Calculated properties

Q: What does optB88-vdW//r2SCAN+rVV10 give for the reaction O-H* + MoO2Cl2 → O-MoO2Cl* + HCl at a full inhibitor layer of bis(dimethylamino)dimethylsilane (bound by SiMe2(NMe2)2 + H* → SiC4H12N* + C2H7N; 0.7 per nm²) on methyl-terminated amorphous SiO2 with residual OH (2.8 Si-CH3 and 1.4 OH per nm²), a model of SiOCH (1.45 nm² surface unit cell) (remark: not checked against measurements; one patch of a glass that a learned potential made; the slab may have a lower form)?
A: The transition-state energy (relative to the separated reactants) is 0.49 eV, the activation barrier (from the adsorbed state) is 1.13 eV, the reaction energy (from the separated reactants to the adsorbed products) is -0.10 eV and the reaction energy (from the separated reactants to the separated products) is 0.21 eV.